crystal; symmetry; functional; formation enthalpy [eV per atom]; measured
triclinic CaPbSb2O8; P-1; r²SCAN; -1.74; -
rhombohedral MgVN2; R-3m; PBEsol; -1.08; -
monoclinic TiVN2; P2/c; r²SCAN; -1.62; -
monoclinic CaMn2F6; C2/c; r2SCAN+U; -3.38; -
hexagonal SrO2; P6_3/mmc; r²SCAN; -1.89; SrO2 (tetragonal, I4/mmm): formation enthalpy = -633.5 kJ/mol, or -2.189 eV/atom (298 K)
orthorhombic ZnGeO2; Pna2_1; r²SCAN; -1.48; -
MoAgAsS; P3m1; r2SCAN+rVV10; -0.40; -
orthorhombic MgMoCo; Imma; r²SCAN; 0.34; -
tetragonal YMo5; P4/mmm; r²SCAN; 0.05; -
cubic V7Mn8Ge; Pm-3m; r²SCAN; -0.24; -
rhombohedral YMgScZrO6; R3; r²SCAN; -3.59; -
cubic K3CoH6; Fm-3m; r²SCAN; -0.30; -
ScAlCO; P63mc; r²SCAN; -1.94; -
orthorhombic LuMoGe; Pnma; r²SCAN; -0.56; -
hexagonal CsMnF3; -; r2SCAN+U; -3.02; -
monoclinic VSb3S6; P2_1/m; r2SCAN+rVV10; -0.53; -